First-principles data

[DFT-r2SCAN] CFe2Si2Tb2 [C2/m]: density of states within about 0.2 eV of the Fermi energy = 0.444 states/eV per atom, spin polarization near EF = -0.51 %, maximum local spin moment = 6.004 Bohr magnetons
[HSE12s] (010)-oriented CGeSiSn surface [Pmm2], 9.4-Å-thick slab: density of states within about 0.2 eV of the Fermi energy = 0.280 states/eV per atom